Simulation summary

We ran MACE-MPA-0 (machine-learned potential) on AlMnOs (P4/nmm, tetragonal) and found that its GH is 113.0 GPa, its Young's modulus (Voigt–Reuss–Hill average) is 288.4 GPa, its stiffness matrix element C11 is 456.5 GPa, its stiffness matrix element C12 is 67.94 GPa, its stiffness matrix element C13 is 182.6 GPa and its stiffness matrix element C33 is 217.7 GPa.
We ran DFT-HSE06 on Al4S7Sr (C2/c, monoclinic) (-1% uniaxial strain along [010]) and found that its calculated energy band gap is 3.88 eV.
We ran DFT-HSE06 on Al2AsGaInP3 (Amm2, orthorhombic) and found that its maximum zone-centre phonon frequency ω_max of the modelled cell is 434.4 cm^-1 and its mixing energy relative to InGa3P3As and InAl3P3As in the Amm2 structure is -1.989 meV per atom.
When BaZnO2 (P3121) is calculated with vdW-DF-cx, the calculated energy band gap is 2.52 eV.